Crystal; Symmetry; System; Theory; Remark; Result; experimental value
Mg3La3NiPd2; No. 189; +2% biaxial strain in the (10-10) plane; DFT-PBEsol; -; "DOS near EF (about ±0.2 eV) 0.767 states/eV per atom; energy difference ΔE with respect to the unstrained lattice 4.305 meV/atom; mean in-plane stress σ∥ (positive = tensile) 1.521 GPa"; -
RePd6Au2; C2/m; -; DFT-PBEsol; -; mean bond length between the Re site and its 12 nearest neighbours 2.746 angstrom; -
Mn2NiIn3; No. 123; +3% biaxial strain in the (110) plane; DFT-PBEsol; -; strain along the (110) plane normal -2.423 %; -
Ca2SnI6; No. 166; -; DFT-HSE06; -; computed bandgap energy 2.70 eV; -
CrNb4; No. 87; -; vdW-DF3-opt2; -; DOS near EF (about ±0.2 eV) 1.259 states/eV per atom; -
Ba2FeCu3Ga10; Cm; at 7.5 GPa; DFT-HSE06; -; DOS near EF (about ±0.4 eV) 0.246 states/eV per atom; -
Tl2Li2SeTe; No. 99; -; WC; doubtful: it includes the strain energy of another functional's geometry; ΔHf -0.66 eV atom⁻¹; -
Nb5Se2; No. 139; -; GFN1-xTB (tight binding); "doubtful: it relaxed to a cell whose proportions differ from the given one's by over 8%; without LO-TO splitting"; highest-frequency Γ mode without LO–TO splitting 182 cm⁻¹; -
Rh5Co; P-3m1; -; DFT-r2SCAN; doubtful; ΔHf 0.02 eV atom⁻¹; -
HgPbSTe; No. 160; -; optB88-vdW; -; ΔHf -0.20 eV atom⁻¹; -
Ba2Pt3CuSn4; No. 115; at 0.5 GPa; DFT-PBEsol; -; DOS near EF (about ±0.2 eV) 0.503 states/eV per atom; -
HfGaIr2; No. 225; on the lattice of HfMnIr2; DFT-r2SCAN; -; "average nearest-neighbor distance 2.742 angstrom; mean bond length between the Ga site and its 8 nearest neighbours 2.742 angstrom"; -
Ga3B4N4P3; No. 160; -; rev-vdW-DF2; -; DOS near EF (about ±0.4 eV) 0.102 states/eV per atom; -
BaSCl; No. 12; -; DFT-r2SCAN; -; volume per atom 29.7 Å³/atom; -
In5AlGa2PAs7; No. 6; -; evGW@r2SCAN; -; computed direct band gap 0.803 eV; -
CoPt2NiAl4; No. 65; -; DFT-r2SCAN; -; volume per atom 12.9 Å³/atom; -
PbSe; No. 221; -; DFT-HSE06; -; computed bandgap energy 0.00 eV; PbSe (halite, Fm-3m): band gap = 0.26 eV (298 K)
GeP4S7; No. 164; -; r2SCAN+rVV10; -; "crystal density 3.202 g/cm^3; average nearest-neighbor distance 2.445 angstrom; lattice parameter a 3.486 angstrom; c-axis lattice parameter 20.75 angstrom; mean bond length between the P site and its 6 nearest neighbours 2.470 angstrom"; -
TiSn3S4Te4; C2; +1.5% biaxial strain in the (100) plane, other dimensions held; DFT-PBEsol; -; "DOS near EF (about ±0.4 eV) 0.422 states/eV per atom; energy difference ΔE with respect to the unstrained lattice 2.332 meV/atom; mean in-plane stress σ∥ (positive = tensile) 0.948 GPa"; -
SrMg2Bi2O8; No. 148; -; DFT-r2SCAN; -; ΔHf -1.78 eV atom⁻¹; -
Co2Zn2GaSn; No. 38; -; MACE-MPA-0 (machine-learned potential); -; volume per atom 16.1 Å³/atom; -
BaCu2SnS4; No. 23; -; mTASK; -; computed direct band gap 1.727 eV; BaCu2SnS4 (P31): band gap = 1.9 eV
CaAuAs; P-62m; -; r2SCAN+D3(BJ); doubtful: it includes the strain energy of another functional's geometry; relative energy E_rel (reference: P-6m2 structure) 14.78 meV/atom; -
VMo3S7Se; No. 8; -; r2SCAN+D3(BJ); -; "lattice parameter a 25.07 angstrom; unit-cell edge length b 3.187 angstrom; c-axis lattice parameter 5.525 angstrom; crystal density 4.952 g/cm^3; average nearest-neighbor distance 2.386 angstrom; ∠(a, c) of the conventional cell 102.6 °"; -
K2BaIrO5; No. 71; at 8 GPa; r2SCAN-L; -; DOS near EF (about ±0.2 eV) 0.636 states/eV per atom; -
KLa2MnO5; No. 71; spins 120° spiral; DFT-HSE06; doubtful; computed bandgap energy 1.67 eV; -
Mn5Co6In; No. 65; -; BEEF-vdW; -; net magnetic moment μ 1.67 μ_B/atom; -
Sr2CoAl; No. 160; -; DFT-HSE06; -; "DOS near EF (about ±0.2 eV) 0.602 states/eV per atom; ⟨vF⟩ 4.142 10⁵ m/s; arithmetic mean of the Voigt and Reuss shear moduli 6.41 GPa; polycrystalline Young's modulus (Hill) 17.79 GPa; c11 49.23 GPa; c12 39.09 GPa"; -
Al5PAs3Sb; No. 44; -; DFT-PBEsol; -; compression modulus 70 GPa; -
Na2NiCuAs2; No. 187; -; DFT-HSE06; -; volume per atom 20.1 Å³/atom; -
RuCoNiSi6; No. 44; at 9 GPa; MACE-MPA-0 (machine-learned potential); -; volume per atom 13.2 Å³/atom; -
Sr2YScAg4Zn4; No. 12; +3.38% shear strain between [001] and [010]; MS-B86bl; -; DOS near EF (about ±0.4 eV) 0.710 states/eV per atom; -